a-HfO2 (6.7 OH/nm²), reaction O-H* + Y(MeCp)3 → O-Y(MeCp)2* + MeCpH (Y(MeCp)3 = tris(methylcyclopentadienyl)yttrium) at a full inhibitor layer of (dimethylamino)trimethylsilane (bound by SiMe3(NMe2) + H* → SiC3H9* + C2H7N; 2.5 per nm²), cell footprint 1.19 nm² by ωB97M-V//r2SCAN+rVV10 (remark: not checked against measurements; a surface atom is drawn up, over an unknown barrier; an unconfirmed saddle; one patch of a glass that a learned potential made) → saddle-point energy relative to the isolated reactants 1.62 eV, activation energy Ea referenced to the adsorbed state 2.70 eV, shift of the transition-state energy by the inhibitor, inhibited less uninhibited surface, each at its best site 2.37 eV